r2SCAN ΔSCF on r2SCAN+rVV10 geometries predicts that a surface Ir atom (bonded to 9 Ir, and to Cl of the adsorbate; 0.1 Å above the adsorbate-free surface's top heavy atom; one of 4 alike) beside intact adsorbed SnCl4 on pristine Ir(111) (areal coverage of 0.98 per square nanometer) (remark: its lab check passed, but had no case like this; partly dissociated, with a bond stretched by over 18%; at best metastable, as a reacted form is lower) has a binding energy of the Ir 4f7/2 photoemission line (zero at the Fermi level, calibrated using one measured line) of 60.65 eV, an Ir 4f7/2 binding energy shift relative to the substrate peak of -0.16 eV, an initial-state contribution to the Ir 4f7/2 core-level shift relative to the substrate peak of -0.22 eV and a screening component of the substrate-referenced iridium 4f7/2 binding-energy shift of 0.06 eV.